Simulation summary

The reaction O-SiMe(OMe)2* + H2O → O-SiMe(OH)(OMe)* + MeOH (co-reactant's ligand exchange; following O-H* + SiMe(OMe)3 → O-SiMe(OMe)2* + MeOH; the grafted Si is bonded to one O of the surface) on OH-terminated α-cristobalite SiO2(101) with 4.9 OH nm⁻² as single silanols (simulation box cross-sectional area: 1.63 nm2) was studied in r2SCAN+rVV10, where its lower limit of the transition-state imaginary vibrational frequency equals 461 cm^-1.